Calculated properties

## initially bare Cu(111), then modified (added Cl: 4.6 per nm²), recoil ejection of Cl from the surface, kick along the outward normal to the Cl atom, which has 3 Cl-Cu bonds to the surface and is outermost, 0.66 nm² cell at 0 K, one trajectory after a recoil of 3.74 eV
r2SCAN molecular dynamics results
rise of the Cl (at 13.36 fs): 0.58 Å
rise of the Cl (at 25.07 fs): 1.02 Å
rise of the Cl (at 42.01 fs): 1.55 Å
rise of the Cl (at 63.47 fs): 2.08 Å
rise of the Cl (at 85.17 fs): 2.52 Å

## Cl-terminated Si0.5Ge0.5(100)-(2×1) (one Cl per dimer atom), recoil ejection of Cl from the surface, kick 25° from the outward normal at a random open azimuth to the Cl atom, which has 1 Cl-Ge bond to the surface and is outermost, 1.22 nm² cell at 0 K, one trajectory after a recoil of 4.577 eV
r2SCAN molecular dynamics results
rise of the Cl (at 12.35 fs): 0.53 Å
rise of the Cl (at 27.36 fs): 1.06 Å
rise of the Cl (at 45.75 fs): 1.54 Å
rise of the Cl (at 72.04 fs): 2.03 Å
rise of the Cl (at 102.73 fs): 2.50 Å
rise of the Cl (at 142.47 fs): 3.04 Å

## initially bare TiN(100), then modified (N replaced by 3 Cl: 2.8 per nm²), recoil ejection of Cl from the surface, 6.832 eV primary knock-on atom Cl in the topmost position, 2 Cl–Ti bonds to the slab, directed along the normal toward vacuum, 0.71 nm² cell, 0 K, one simulation
r2SCAN molecular dynamics results
remark: the fragment may still share charge with the slab where its flight was stopped
rise of the Cl (at 75.65 fs): 3.53 Å
rise of the Cl (at 93.2 fs): 4.06 Å
rise of the Cl (at 109.17 fs): 4.50 Å

## initially bare Ru(0001), then modified (added Cl: 5.3 per nm²), recoil ejection of Cl from the surface, kick along the outward normal to the Cl atom, which has 3 Cl-Ru bonds to the surface and is outermost, 0.76 nm² cell at 0 K, one trajectory after a recoil of 4.096 eV
r2SCAN molecular dynamics results
rise of the Cl (at 12.92 fs): 0.59 Å
rise of the Cl (at 24.19 fs): 1.03 Å
rise of the Cl (at 40.5 fs): 1.56 Å
rise of the Cl (at 57.36 fs): 2.00 Å
rise of the Cl (at 82.33 fs): 2.53 Å

## initially bare W(110), then modified (added Cl: 3.5 per nm²), recoil ejection of Cl from the surface, kick along the outward normal to the Cl atom, which has 3 Cl-W bonds to the surface and is outermost, 0.85 nm² cell at 0 K, one trajectory after a recoil of 4.479 eV
r2SCAN molecular dynamics results
rise of the Cl (at 10.5 fs): 0.50 Å
rise of the Cl (at 23.09 fs): 1.04 Å
rise of the Cl (at 38.09 fs): 1.57 Å
rise of the Cl (at 53.08 fs): 2.01 Å
rise of the Cl (at 74.73 fs): 2.54 Å
rise of the Cl (at 100.21 fs): 3.07 Å

## hydroxylated monoclinic HfO2(-111), with 2.3 terminal OH and 2.3 bridging OH per nm², then modified (OH replaced by Cl: 0.8 per nm²), recoil ejection of Cl from the surface, 6.254 eV primary knock-on atom Cl in the topmost position, 3 Cl–Hf bonds to the slab, directed along the normal toward vacuum, 1.31 nm² cell, 0 K, one simulation
r2SCAN molecular dynamics results
remark: the fragment may still share charge with the slab where its flight was stopped
rise of the Cl (at 8.8 fs): 0.51 Å
rise of the Cl (at 19.3 fs): 1.07 Å
rise of the Cl (at 28.3 fs): 1.52 Å
rise of the Cl (at 38.8 fs): 2.01 Å
rise of the Cl (at 50.8 fs): 2.54 Å